First-principles data

According to r2SCAN+rVV10, K3TbBr6 in P21/c has a heat of formation of -2.07 eV per atom.